DFT results

At the r2SCAN meta-GGA level, RbMgPO4 (space group Pnma) shows a volumetric mass density of 2.95 g/cc, an energy relative to competing phases of 13 meV/atom and an atomization energy per atom of 5.16 eV per atom.

According to G₀W₀@r2SCAN, cristobalite-like GeSe2 (space group I-42d) has a quasi-particle gap from single-shot GW of 2.77 eV. In experiments on GeSe2 (amorphous, glass), the optical gap is 2.24 eV (approximate).

At the r2SCAN meta-GGA level, Sn3GeO5 (space group P21) (temperature: 300, carriers: holes, doping: 19) shows an effective polar-mode energy Epo of 30 meV and a longitudinal modulus used as AMSET input of 74 GPa.

At the HSE06, as a correction to r2SCAN+rVV10 level, a (211)-oriented surface of Ca4Nb6O19 (space group I23) (remark: from the mean of two faces 0.3 eV apart; the crystal distorts in a learned potential) shows an IP_HSE06 of 7.79 eV and an electron affinity χ calculated with HSE06 of 4.26 eV.

At the r2SCAN meta-GGA level, WIr2 (space group Pnma) shows a volumetric mass density of 21.50 g/cc, an energy relative to competing phases of -22 meV/atom, an atomization energy per atom of 7.77 eV per atom and a DOS(EF) of 0.25 per eV per atom.

According to G₀W₀@r2SCAN (with r2SCAN's spin-orbit coupling added), ilmenite CdTiO3 (space group R-3) has a calculated Eg,dir − Eg (G0W0+SOC) of 0.11 eV.

According to r2SCAN meta-GGA, spinel MgSc2Te4 has a volume of 31.7 Å³/atom.

According to r2SCAN+rVV10, Zr6Pd7Al16 (space group Fm-3m) has a volumetric mass density of 6.09 g/cc, an energy relative to competing phases of -23 meV/atom, an atomization energy per atom of 5.17 eV per atom and a DOS(EF) of 0.26 per eV per atom.